{"compound": "scheelite-type AgReO4", "method": "DD-r2SCANH with spin-orbit coupling", "offset of the lowest direct gap above the band gap computed with DD-r²SCANH [eV]": 0.12}
{"compound": "ZrGeSb", "space_group": "P4/nmm", "method": "r2SCAN", "mass density [g cm⁻³]": 7.46, "atomization energy per atom [eV atom⁻¹]": 4.69, "electronic density of states at the Fermi level N(EF) [per eV per atom]": 0.32}